Computed values

Q: What does revPBE+D3 give for the (100) surface of Cd2Hg2ZnS5 [Imm2] (8.1 Å film)?
A: The E<sub>vac</sub> − E<sub>CBM</sub> is 4.3 eV.